MACE-MPA-0+D3(BJ) (machine-learned potential) gives NaMo<sub>3</sub>Se<sub>3</sub> [P6<sub>3</sub>/m] a V/N of 20.0 Å^3/atom.

DFT (r2SCAN) gives the neutral Te self-interstitial in chalcopyrite CuGaTe<sub>2</sub> (32-site supercell, all Δμ = 0 relative to the elemental phases) (remark: doubtful: it includes the strain energy of another functional's geometry) a defect formation enthalpy ΔH<sub>f</sub> of 2.21 eV.

PET-OMat-S+D3(BJ) (machine-learned potential) gives Cd replacing Sb in SbBr<sub>3</sub> [R-3] (1-in-8 replacement) a substitution energy of -0.28 eV.

DFT-PBEsol gives a neutral missing Cu atom (site 3 of 3) in AgCu<sub>5</sub>Sn<sub>2</sub> [Pmm2] (32-site supercell, all Δμ = 0 relative to the elemental phases) a defect formation enthalpy ΔH<sub>f</sub> of 0.22 eV.

DFT-PBE predicts that a neutral P interstitial in Zn3PbSn2P6 [P-4m2] (24-atom cell) has a largest displacement magnitude among host-lattice atoms of 1.671 Å.

DFT (r2SCAN) predicts that the (110) facet of InGaP<sub>2</sub> [Pmn2<sub>1</sub>] (d<sub>slab</sub> = 10.7 Å) has a VBM depth below vacuum of 4.81 eV.

DFT-PBEsol predicts that the (100) surface of α-CdSO4 [Pmn21] (16.3 Å film) has an electron affinity χ of 4.68 eV.

DFT-PBEsol predicts that the (010) facet of Ni<sub>2</sub>InSb [Pmn2<sub>1</sub>] (d<sub>slab</sub> = 12.2 Å) has an average nearest-neighbor distance of 2.521 Å, a film thickness t from the outermost nuclear positions of 11.45 Å and a minimum atomic pair distance r<sub>min</sub> of 2.439 Å.